DFT results

DFT-PBEsol gives rhombohedral ScNbN2 [#166] a density of 6.46 g/cm³, an energy above competing phases of 120 meV/atom and a states at Fermi level of 0.36 per eV per atom.